Compound & Symmetry & Case & Functional & Result \\
\hline
B11 ZrAg & P4/nmm & In substituting for Ag, 1 in 16 & r2SCAN+SOC & density of states within about 0.4 eV of the Fermi energy 0.508 states/eV per atom \\
As$_{2}$BaCoNi & #119 & (1 0 0) face, 4.0 Å slab & LDA & work function 4.4 eV \\
As$_{3}$Cl$_{3}$Cs$_{4}$ & #8 & - & r²SCAN & mean nearest-neighbour distance of As 2.280 Å \\
sodium orthothiostannate & #114 & (0 0 1) face, 13.9 Å slab & PBE & EA 3.5 eV \\
MoN$_{2}$Nb & #187 & (11-20) face, 5.9 Å slab & PBEsol & surface energy per unit area 2.0 J m-2 \\
CoNi$_{2}$Si$_{6}$ & #71 & Al$_{Si}$ defect (next to 2 Co and 2 Ni), substitution level 1/24 & PBEsol & unit-cell parameter a 3.785 Å; lattice constant b 5.349 Å; unit-cell edge length c 11.36 Å; average nearest-neighbor distance at the 4-coordinate dopant site 2.383 Å; change in cell volume per atom 0.433 % \\
6R-tantalum disulphide & - & - & vdW-DF & density of states within about 0.4 eV of the Fermi energy 0.542 states/eV per atom \\
Bi$_{2}$GeSb$_{2}$Se$_{8}$Sn & - & freestanding sheet & MACE-MPA-0 (machine-learned potential) & enthalpy of mixing from the two-dimensional end members SnGeBi$_{4}$Se$_{8}$ and SnGeSb$_{4}$Se$_{8}$ of the same structure type 0.191 meV atom⁻¹ \\